Computed values

In2Sc2CuNa3S8 in P2/m, #10, (103) slab by r2SCAN+rVV10 → surface energy γ 0.55 J m⁻²
Ta2GeC in P63/mmc, (20-21) surface by r²SCAN → surface energy γ 2.15 J m⁻²